{"compound": "beta-Si3N4", "system": "P substituting for N (PN), charge +1, spin 1/2, on the N site with 3 Si at a mean 1.73 Å, about C3h symmetry", "method": "PBEsol on HSE06 geometries", "remark": "this charge is never the stable one", "total spin population on the N atoms [electrons]": 0.37, "total spin population on the P atoms [electrons]": 0.57, "total spin population on the Si atoms [electrons]": 0.06}